Simulation summary

We ran GGA-PBEsol on ordered Mg0.2Zn0.8S0.6Te0.4 [I-4m2] and found that its V/N is 23.2 Å³ per atom.

We ran r2SCAN+D3(BJ)-ATM on Ti2NbIr [Ama2] and found that its V/N is 15.9 Å³ per atom.

When CdPbBi2 [I-42d] is calculated with GGA-PBEsol, the V/N is 38.9 Å³ per atom.

When La2Rh3Ge [R-3m] ((0001) in-plane biaxial strain of -4.5%) is calculated with r²SCAN, the V/N is 18.0 Å³ per atom.

When InGa2BAs2P2 [Cm] is calculated with r2SCAN+D3(BJ)-ATM+SOC, the V/N is 20.2 Å³ per atom.

We ran PET-OMAD-S (machine-learned potential) on K3TaO8 [I-42m] and found that its V/N is 15.0 Å³ per atom.

We ran r²SCAN on Ir3Ga2Al [P4/mmm] and found that its V/N is 13.7 Å³ per atom.

We ran r²SCAN on Cs2TeCl4I2 [I4/mmm] and found that its V/N is 37.8 Å³ per atom.

We ran vdW-DF3-opt2 on IrRh2Si2 [C2/m] and found that its V/N is 14.1 Å³ per atom.

We ran SG4 on Ca2La4In2SO [I4/mmm] and found that its V/N is 27.5 Å³ per atom.

We ran optB88-vdW on ordered Cd0.25Hg0.75Te [I-42m] and found that its V/N is 36.4 Å³ per atom.

When MnCu4In [F-43m] (+1% uniaxial strain along [110]) is calculated with r²SCAN, the V/N is 13.8 Å³ per atom.

When ZrTiAg [P4/mmm] is calculated with r²SCAN, the V/N is 19.2 Å³ per atom.

We ran HSE on Nb6CN5 [R32] and found that its V/N is 10.7 Å³ per atom.

We ran SevenNet-l3i5 (machine-learned potential) on Mg2Zn2HfSnO8 [C2/m] and found that its V/N is 12.0 Å³ per atom.

When ordered Ga0.5Al0.5BN2 [Pm] is calculated with r2SCAN-L, the V/N is 8.3 Å³ per atom.